Computed values

At the r2SCAN+SOC level, C1 La1 Mo2 Si2 in P4/mmm (+2.4% [110] uniaxial strain) shows a DOS within ~0.2 eV of E_F of 0.428 states/eV per atom, a strain energy per atom of 7.251 meV atom⁻¹ and a uniaxial stress (tension positive) of 5.818 GPa.